Simulation summary

Formula; Symmetry; Case; Theory; Remark; Result
ordered Sc0.125Al0.875N; Cm, no. 8; Sc-site Cr (Cr_Sc), alloy with ordered site occupancies; DD-RSH-CAM; "less sure for a partly filled d or f shell; a charge may not be stable; this method missed its lab check"; "(2+/+) charge transition level above the VBM 0.18 eV; (2+/+) charge transition level below the CBM 5.83 eV"
monoclinic hafnium oxide; -; Co interstitial (Co_i), total magnetic moment 1 μB for q = -2 and 0 μB for q = -3; HISS; "one charge is never the lowest (negative U); may be a broken-symmetry spin state; this method missed its lab check"; "(2-/3-) charge transition level above the VBM 6.27 eV; (2-/3-) charge transition level below the CBM 0.31 eV"
wurtzite AlN; P63mc; Ge on Al's site, net spin 1 μB at charge 0 and 0 μB at charge -1; HSE; one charge is never the lowest (negative U); "(0/-) charge transition level above the VBM 4.29 eV; (0/-) charge transition level below the CBM 1.31 eV"
4H-silicon carbide; -; Si-site Cu (Cu_Si), Si(h) site, total magnetization 2 μ_B (q = -1) and 1 μ_B (q = -2); HISS; this method missed its lab check; "(-/2-) charge transition level above the VBM 2.08 eV; (-/2-) charge transition level below the CBM 1.60 eV"
monoclinic zirconia; P21/c, no. 14; H interstitial (H_i), overall spin moment 1 μB when the defect charge is 0, 0 μB when it is -1, metastable arrangement when it is 0; r²SCAN; "one charge is never the lowest (negative U); this method missed its lab check"; "(0/-) charge transition level above the VBM 1.89 eV; (0/-) charge transition level below the CBM 2.26 eV"
IGZO; P2/m, no. 10; Ga-site vanadium, cation-ordered cell, M = 1 μB at charge +1, M = 2 μB at charge 0; HSE; -; "(+/0) charge transition level above the VBM 2.53 eV; (+/0) charge transition level below the CBM 0.49 eV"
rock-salt magnesium oxide; -; F interstitial (F_i); r2SCAN with HSE06 band edges; "a lower state may be missing; the guest may have taken a host atom's site; the host's gap may be too narrow; the carriers probably lie mostly on the host's atoms"; "(+/-) charge transition level above the VBM 2.95 eV; (+/-) charge transition level below the CBM 3.59 eV"
zincite (zinc oxide); -; Mn interstitial (Mn_i); r2SCAN with HSE06 band edges; "a lower state may be missing; less sure for a partly filled d or f shell; a charge may not be stable; an unsure finite-size correction; the host's gap may be too narrow"; "(4+/3+) charge transition level above the VBM 0.15 eV; (4+/3+) charge transition level below the CBM 2.39 eV"